First-principles data

crystal & system & theory & remark & result \\
\hline
C2 adsorbed on Al/Ir-terminated IrAl(110) precovered with 15.6 Al per nm² & 1.02 nm² cell & rev-vdW-DF2 & the surface itself rearranges & adsorption-induced work function change -0.07 eV; highest harmonic wavenumber of the adsorbate 1573 cm⁻¹ \\
AlH2(N(CH3)3) adsorbed on Al/Cu-terminated η2-CuAl(001) (axes b < c < a) & - & rev-vdW-DF2 & - & work function change upon adsorption at one adsorbate per 1.23 nm² -1.20 eV; highest harmonic wavenumber of the adsorbate 3048 cm⁻¹ \\
Ti_ad on the Al-terminated Al$_3$Ti(110) slab already carrying 10.7 C adatoms per nm² & 1.4 nm² cell & rev-vdW-DF2 & the surface itself rearranges; the layer has a lower arrangement that the search missed; may include a further rebuilding of the surface & adsorption-induced work function change -0.15 eV; highest harmonic wavenumber of the adsorbate 321 cm⁻¹ \\
AlF$_2$ on Al-terminated Al$_3$Ta(110) with 8.6 C atoms per nm² preadsorbed & 1.4 nm² cell & rev-vdW-DF2 & the surface itself rearranges; the layer rearranges into a lower form than its reference; the layer has a lower arrangement that the search missed; may include a further rebuilding of the surface & adsorption-induced work function change -0.02 eV; highest harmonic wavenumber of the adsorbate 481 cm⁻¹ \\